Simulation summary

Calculations on C14H18Cl2N2O2 [P-1, triclinic] with hybrid DFT (HSE06) yield a calculated band gap of 3.8 eV.

With r2SCAN+rVV10, we obtain for InY2Se [Cmcm, orthorhombic] a n(Se 4p) per atom summed over filled states of 4.6 and an occupied Se 4p band center relative to the Fermi level of -4.83 eV.

With r2SCAN+rVV10, we obtain for UPb2Tl3Te6 [C2/m, monoclinic] a U-projected spin moment magnitude from a calculation with spin-orbit coupling of 1.59 Bohr magnetons.

With DFT (r2SCAN), we obtain for Sc3Co8In [P3m1] an average volume of scandium atoms by Bader partitioning of 10.6 Å^3, an average volume of cobalt atoms by Bader partitioning of 14.5 Å^3 and an average volume of indium atoms by Bader partitioning of 17.8 Å^3.

Calculations on Mn2BaPN [Cmcm, orthorhombic] with r2SCAN + spin-orbit coupling yield a magnetocrystalline anisotropy coefficient of 0.53 MJ/m³ and a magnetic anisotropy energy (MAE) of 0.15 meV per magnetic atom.

Calculations on Au3AgSc4 [R-3m, rhombohedral] with DFT (r2SCAN) yield a n(Sc 3d) per atom summed over filled states of 1.9, an occupied Sc 3d band center relative to the Fermi level of -2.29 eV, a n(Ag 4d) per atom summed over filled states of 9.7, an occupied Ag 4d band center relative to the Fermi level of -5.35 eV, a n(Au 5d) per atom summed over filled states of 9.6 and an occupied Au 5d band center relative to the Fermi level of -5.24 eV.

With r2SCAN+rVV10, we obtain for Ba2TiSe2S2 [I4/mmm] an average Bader charge of Ba of 1.48 e, an average Bader charge of Ti of 1.84 e, an average Bader charge of Se of -1.23 e and an average Bader charge of S of -1.17 e.

With DFT (r2SCAN), we obtain for podlesnoite (BaCa2C2O6F2) a K/G of 1.96, a longitudinal wave velocity of 5.53 km/s, a shear sound velocity of 3.05 km/s, a mean sound speed of 3.40 km/s, a Debye temperature of 428 K and a κL,min of 1.2 W/mK.